Calculated properties

crystal & case & theory & remark & internuclear distance of the oxygen-hydrogen bond [angstrom] & internuclear distance of the oxygen-hafnium bond [angstrom] & H···A hydrogen-bond length (accepted from O) [angstrom] & height h above the top non-H atom of the adsorbate-free slab [angstrom] \\
\hline
amorphous InGaZnO$_{4}$ surface with OH at an areal density of 6.9 nm⁻² & O atom (in C4H13HfN2O; bonded to H and Hf; accepting an H bond from O) of the adsorbed product of the step O-Hf(NMe2)3* + H2O → O-Hf(NMe2)2(OH)* + HNMe2 (earlier: Hf(NMe2)4 binds at O-H and loses NMe2 as HNMe2), coverage 0.86 per nm² & r2SCAN+rVV10 & one small patch, and a learned potential made the glass; the surface is metastable, as it has a lower form; the product may have lower forms & 0.96 & 2.04 & 1.64 & -0.5 \\